Simulation summary

compound & case & functional & remark & result \\
\hline
CF$_4$ on Si$_{0.5}$Ge$_{0.5}$(100) whose Si–Ge dimers carry OH on Si and H on Ge, alternating sides along the row & coverage 0.82 per nm², intact & r2SCAN+rVV10 & one random arrangement of the alloy & shortest nonbonded F···H distance between adsorbate F and surface H 2.21 Å; largest change in C-F bond length on adsorption 0.016 Å \\
octafluorocyclobutane adsorbed on amorphous Si3N4 with 4.3 NH2 and 4.3 NH per nm² & coverage 0.86 per nm², intact & r2SCAN+rVV10 & one small patch, and a learned potential made the glass; the surface is metastable, as it has a lower form & shortest nonbonded F···H distance between adsorbate F and surface H 2.37 Å \\
NF$_3$ on NH$_2$/H-terminated Si(100)-(2×1), one of each per dimer, with the NH$_2$ groups all on one side of the dimer row & coverage 0.85 per nm², intact & r2SCAN+rVV10 & at best metastable, as a reacted form is lower in r2SCAN+rVV10 & shortest nonbonded F···H distance between adsorbate F and surface H 2.43 Å; largest change in F-N bond length on adsorption 0.007 Å \\
CF$_3$ adsorbed on α-cristobalite SiO$_2$(101) with 2.4 –OSi(CH3)3 and 2.4 –OH per nm² & coverage 0.61 per nm², intact & r2SCAN+rVV10 & one of several forms of this termination; at best metastable, as a reacted form is lower in r2SCAN+rVV10 & shortest nonbonded F···H distance between adsorbate F and surface H 2.24 Å; largest change in C-F bond length on adsorption 0.005 Å \\
Pt(PF$_3$)$_4$-adsorbed hydroxylated α-Al$_2$O$_3$ (0001) surface, 15.3 bridging OH groups/nm² & coverage 0.73 per nm², intact & r2SCAN+rVV10 & - & shortest nonbonded F···H distance between adsorbate F and surface H 2.36 Å \\